Calculated properties

formula, case, method, remark, maximum zone-center phonon frequency (no LO-TO splitting) [cm-1], measured
monoclinic MgWO₄, "(001) biaxial strain, ε_∥ = +2%, ε_⊥ = 0", r2SCAN, without LO-TO splitting, 897, "unstrained MgWO4 (wolframite, P2/c): highest zone-centre phonon = 916.8 cm⁻¹ (298 K, highest Raman-active mode, Ag; infrared modes not listed, Raman spectroscopy)"